Task: estimate the rev-vdW-DF2//r2SCAN+rVV10 result for the reaction O-[C4H12NSi]* + MoO2Cl2 → O-MoOCl2(O[C4H12NSi])* at a full inhibitor layer of bis(dimethylamino)dimethylsilane (bound by SiMe2(NMe2)2 + H* → SiC4H12N* + C2H7N; 1.7 per nm²) on amorphous HfO$_2$ film surface with an areal OH density of 6.7/nm² (surface cell area 1.19 nm²) (remark: not checked against measurements; one patch of a glass that a learned potential made).
Answer: reaction energy from the separated reactants to the adsorbed products -0.86 eV